Calculated properties

r²SCAN+rVV10 run on Cs2Li2PaS4 [C2/m] finished: electron DOS effective mass = 5.5 m0, N_c at room temperature = 3.3e+20 per cm³, separation between the lowest conduction band and the next one of the same spin = 0.13 eV, hole density-of-states effective mass = 26 m0, hole effective density of states (Nv) at room temperature = 3.3e+21 per cm³, separation of the two highest valence bands in the VBM spin channel = 2.00 eV
HSE06 run on H4KNaPd [I-4m2] finished: calculated E_g^dir = 3.53 eV, calculated E_gap with SO coupling = 3.48 eV
r²SCAN+rVV10 run on Cl2Se2 [P2_1/c] finished: electron effective mass m_e* at 10° to [10−1] = 0.62 m0, electron effective mass along the b axis = 5.3 m0, m_e* (22° from c*) = 5.4 m0
r2SCAN run on CaIr4LaSi4 [P4/mmm] finished: incompressibility = 153 GPa
r2SCAN run on As4O9Sm2 [P-1] finished: average Bader charge of Sm = 2.29 e, average Bader charge of As = 1.76 e, average Bader charge of O = -1.29 e
r²SCAN+rVV10 run on IrSbXeF12 [Cc] finished: 5d-projected electron count per Ir site in the occupied bands = 6.1, centroid of the occupied Ir 5d PDOS (E_VBM = 0) = -4.60 eV, 5s-projected electron count per Sb site in the occupied bands = 0.6, centroid of the occupied Sb 5s PDOS (E_VBM = 0) = -8.77 eV, 5p-projected electron count per Sb site in the occupied bands = 0.8, centroid of the occupied Sb 5p PDOS (E_VBM = 0) = -5.37 eV
r²SCAN+rVV10 run on Cl2Cs5O4Ta [Amm2] finished: zz component of the Ta electric-field-gradient tensor in its principal axis system = -3.69 ×10²¹ V/m², Ta quadrupolar asymmetry parameter η_Q = 0.24, absolute value of eQV_zz/h at the tantalum nucleus = 283 MHz, maximum tantalum nuclear quadrupole resonance (NQR) frequency = 60.2 MHz, zz component of the Cl electric-field-gradient tensor in its principal axis system = -1.87 ×10²¹ V/m², Cl quadrupolar asymmetry parameter η_Q = 0.40
r2SCAN run on O6PPbV [P2_1/c] finished: 6s-projected electron count per Pb site in the occupied bands = 1.9, centroid of the occupied Pb 6s PDOS (E_VBM = 0) = -4.68 eV, 6p-projected electron count per Pb site in the occupied bands = 0.8, centroid of the occupied Pb 6p PDOS (E_VBM = 0) = -3.48 eV, 3d-projected electron count per V site in the occupied bands = 2.9, centroid of the occupied V 3d PDOS (E_VBM = 0) = -3.36 eV